Formula	Space group	Case	Method	Remark	Result
TiCoSi₄	R3̄m	Ge replacing Si (GeSi) (6-fold site), 1 of 16 replaced	HSE06 hybrid DFT	-	D(E) averaged from about 0.4 eV below to about 0.4 eV above E_F 0.237 states/eV per atom
Ru2IrCo4	Cm	-	DFT (PBEsol)	-	D(E) averaged from about 0.4 eV below to about 0.4 eV above E_F 1.325 states/eV per atom; spin polarisation near the Fermi level -22.07 %; maximum site-projected spin moment 1.535 μB
Sc8BiSb5	I-4	Sn substituting for Sb (site 1 of 2), 1 in 10	DFT (PBEsol)	-	D(E) averaged from about 0.4 eV below to about 0.4 eV above E_F 0.938 states/eV per atom
ordered Zr₀.₅Ti₀.₅Se₂	P2/m	Sb replacing Se (SbSe) (next to 2 Ti and 1 Zr), 1 of 16 replaced	r²SCAN+D3(BJ)	-	D(E) averaged from about 0.4 eV below to about 0.4 eV above E_F 0.264 states/eV per atom
Be₃Nb	R3̄m	Hf replacing Nb (HfNb) (16-fold site), 1 of 12 replaced	DFT (PBEsol)	doubtful: the average over energy may be far from the value at the Fermi level itself, and can even change the other way	D(E) averaged from about 0.4 eV below to about 0.4 eV above E_F 0.355 states/eV per atom
Ca3Ni8In	R3m	-	HISS	-	D(E) averaged from about 0.4 eV below to about 0.4 eV above E_F 0.425 states/eV per atom
A15 Cr₃Ir	-	Ti replacing Ir (TiIr), 1 of 8 replaced	r²SCAN+rVV10+SOC	-	D(E) averaged from about 0.4 eV below to about 0.4 eV above E_F 1.181 states/eV per atom
Ti₂GaC	R3m	Al replacing Ga (AlGa), 14.3% Al substitution	HSE06 hybrid DFT	-	D(E) averaged from about 0.4 eV below to about 0.4 eV above E_F 0.259 states/eV per atom
La₄GeTe₃	Cmmm	-	HSE06 hybrid DFT	-	D(E) averaged from about 0.4 eV below to about 0.4 eV above E_F 0.365 states/eV per atom
mitrofanovite Pt₃Te₄	R3̄m	-	HSE12s	-	D(E) averaged from about 0.4 eV below to about 0.4 eV above E_F 0.282 states/eV per atom
Zr₃Ni₄Si₄	Immm	neutral Si self-interstitial (Siᵢ), supercell of 33 atoms	r²SCAN+rVV10+SOC	-	D(E) averaged from about 0.4 eV below to about 0.4 eV above E_F 0.407 states/eV per atom
Sr₂AgGa₃Al₄	P4̄m2	-	HSE06 hybrid DFT	doubtful	D(E) averaged from about 0.4 eV below to about 0.4 eV above E_F 0.209 states/eV per atom
Co₆Hf₂ZrSi₆	C2/m	neutral Zr on the Hf site (ZrHf), supercell of 30 atoms	r²SCAN+rVV10	-	D(E) averaged from about 0.4 eV below to about 0.4 eV above E_F 0.475 states/eV per atom
Zr2Fe3Si	P63/mmc	-	HISS	-	D(E) averaged from about 0.4 eV below to about 0.4 eV above E_F 0.412 states/eV per atom; spin polarisation near the Fermi level -15.39 %; maximum site-projected spin moment 2.897 μB
Ruddlesden–Popper Sr₃V₂O₇	-	Br replacing O (Br(O)) (site 2 of 3), 1 of 28 replaced	HSE06 hybrid DFT	doubtful: the cells may be in different spin or electronic states, so their differences needn't come from the stated change	D(E) averaged from about 0.4 eV below to about 0.4 eV above E_F 0.001 states/eV per atom
Sc5RhPd4	P4/mmm	-	DFT (PBEsol)	-	D(E) averaged from about 0.4 eV below to about 0.4 eV above E_F 0.688 states/eV per atom
ordered Hf₀.₅Zr₁.₅CN	C2/m	-	HSE06 hybrid DFT	-	D(E) averaged from about 0.4 eV below to about 0.4 eV above E_F 0.231 states/eV per atom
Ba₂CuGeSi₂	Fmmm	-	DFT (PBEsol)	-	D(E) averaged from about 0.4 eV below to about 0.4 eV above E_F 0.388 states/eV per atom
ordered Ba₀.₅Sr₀.₅ZnSi₀.₅Sn₀.₅	P3m1	neutral Zn self-interstitial (Znᵢ), supercell of 24 atoms	HSE06 hybrid DFT	-	D(E) averaged from about 0.4 eV below to about 0.4 eV above E_F 0.252 states/eV per atom
MgCu₂Zn₁₀	P1̄	-	OFR2	-	D(E) averaged from about 0.4 eV below to about 0.4 eV above E_F 0.310 states/eV per atom
Hf2Pt9Sb	P4/mmm	Sc substituting for Hf, 1 in 4	HSE06 hybrid DFT	-	D(E) averaged from about 0.4 eV below to about 0.4 eV above E_F 0.219 states/eV per atom
KVS2O8	C2/m	neutral O vacancy (site 1 of 3), 36-atom cell	DFT (PBEsol)	-	D(E) averaged from about 0.4 eV below to about 0.4 eV above E_F 0.249 states/eV per atom; spin polarisation near the Fermi level 100 %; net spin magnetization integrated over the cell 6 μB; maximum site-projected spin moment 1.742 μB
W₂Ti₃V₃Si₈	Pmm2	Zr replacing W (Zr(W)) (next to 6 Si, 2 Ti and 4 W), 1 of 4 replaced	HSE06 hybrid DFT	-	D(E) averaged from about 0.4 eV below to about 0.4 eV above E_F 0.349 states/eV per atom
Au₈Cu₃	C2/m	neutral Au vacancy (VAu) (site 4 of 4), supercell of 33 atoms	DFT (PBEsol)	-	D(E) averaged from about 0.4 eV below to about 0.4 eV above E_F 0.301 states/eV per atom